Calculated properties

Tl4Zr3 in P4/mbm, #127; r2SCAN, from the Fermi surface; mean plasma frequency 2.33 eV
Ga2Ag7Ti3 in P4/mmm, #123; r2SCAN+rVV10, from the Fermi surface; mean plasma frequency 4.55 eV
CrB-type CaSi in Cmcm; r2SCAN, from the Fermi surface; mean plasma frequency 2.71 eV
Bi2AuRh2Cs2 in I4/mmm, #139; r2SCAN, from the Fermi surface; mean plasma frequency 2.43 eV
ReAlSi in P4/mmm; PBE, from the Fermi surface; mean plasma frequency 1.83 eV
BiCa3F4 in P4/mmm, #123; r2SCAN+rVV10, from the Fermi surface; mean plasma frequency 4.22 eV
NiDy2As2 in P6_3/mmc, #194; r2SCAN, from the Fermi surface; mean plasma frequency 2.06 eV
Zr2P3S in P4mm, #99; PBEsol, from the Fermi surface; mean plasma frequency 4.68 eV
ZrLu2Sb2 in Pnma, #62; r2SCAN+rVV10, from the Fermi surface; mean plasma frequency 2.32 eV
HgAg2Y in Pmmn, #59; r2SCAN+rVV10, from the Fermi surface; mean plasma frequency 4.26 eV
MoLu6Sb2 in P-62m, #189; r2SCAN+rVV10, from the Fermi surface; mean plasma frequency 1.11 eV
KPd3B in P6/mmm; r2SCAN, from the Fermi surface; mean plasma frequency 4.11 eV
AlBa4Si3 in Pmc2_1, #26; r2SCAN, from the Fermi surface; mean plasma frequency 1.38 eV
Ga4Zn4Ca7 in Immm, #71; r2SCAN+rVV10, from the Fermi surface; mean plasma frequency 3.92 eV
Os4RuFe in P-6m2, #187; r2SCAN, from the Fermi surface; mean plasma frequency 5.35 eV
Y2Lu3Ge3 in Amm2, #38; r2SCAN, from the Fermi surface; mean plasma frequency 1.91 eV